Calculated properties

Formula; Symmetry; Case; Theory; Theoretical minimum direct energy gap [eV]; measured
zinc-blende ZnSe; F-43m; +2% uniaxial strain along [001]; rSCAN; 1.809; unstrained ZnSe (F-43m): band gap = 2.67 eV (300 K, direct)
2H-silver cobalt oxide; P63/mmc; -; r2SCAN0; 4.953; -
CaMg2Sb2; P-3m1; -; PBEsol+D3(BJ); 1.440; -
CdZnTe2; P-4m2; -; WC; 0.803; -
cubic zinc telluride; -; -0.8% biaxial strain in the (001) plane; HSE06@PBE; 2.246; unstrained ZnTe (F-43m): band gap = 2.26 eV (298 K)
Ga3InP4; P-4m2; -; DFT (LDA); 1.285; -
wurtzite aluminum nitride; -; at 1.5 GPa; PBE0@PBE; 6.245; AlN (wurtzite, P63mc) at ambient pressure: band gap = 6.02 eV (298 K)
AlInN3Sc; P3m1; +2% uniaxial strain along [0001]; HSE03; 3.157; -